According to rVV10, TiSi<sub>5</sub>Mo<sub>2</sub>Ru<sub>4</sub> (I4/mmm, #139) (remark: doubtful: it includes the strain energy of another functional's geometry) has an enthalpy of mixing ΔH<sub>mix</sub> from the P4/mmm end members Ti<sub>3</sub>MoRu<sub>2</sub> and Si<sub>3</sub>MoRu<sub>2</sub> of -68.82 meV atom⁻¹.